First-principles data

According to r2SCAN+U, sarcopside-type Co3(PO4)2 (calculated at 600 K) has a median free path (heat carriers) of 10 nm, a median speed (heat carriers) of 3.0 km/s and a median lifetime (heat carriers) of 2.8 ps. According to r²SCAN, ZrFeRhAl (space group F-43m) (at 600 K) has a median free path (heat carriers) of 24 nm, a median speed (heat carriers) of 3.2 km/s and a median lifetime (heat carriers) of 7.0 ps. According to r²SCAN, MgB2C2 (space group Pnnm) (at 300 K) has a median free path (heat carriers) of 22 nm, a median speed (heat carriers) of 7.8 km/s and a median lifetime (heat carriers) of 3.5 ps. According to r²SCAN, Nd2Pt2O7 (space group Fd-3m) (at 300 K) has a median free path (heat carriers) of 170 nm, a median speed (heat carriers) of 2.9 km/s and a median lifetime (heat carriers) of 59 ps. According to r²SCAN, Mg2SeS (space group I-42d) (calculated at 600 K) has a median free path (heat carriers) of 47 nm, a median speed (heat carriers) of 2.8 km/s and a median lifetime (heat carriers) of 15 ps. According to r2SCAN+rVV10, Ba2GeSb4S10 (space group P42/mbc) (at 300 K) has a median free path (heat carriers) of 20 nm, a median speed (heat carriers) of 1.8 km/s and a median lifetime (heat carriers) of 11 ps. According to r²SCAN, Eu2MgSi2O7 (space group P-421m) (at 300 K) has a median free path (heat carriers) of 26 nm, a median speed (heat carriers) of 2.6 km/s and a median lifetime (heat carriers) of 9.8 ps. At the r2SCAN+U level, Ni2Mn3O8 (space group C2/m) (calculated at 300 K) shows a median free path (heat carriers) of 120 nm, a median speed (heat carriers) of 4.0 km/s and a median lifetime (heat carriers) of 25 ps.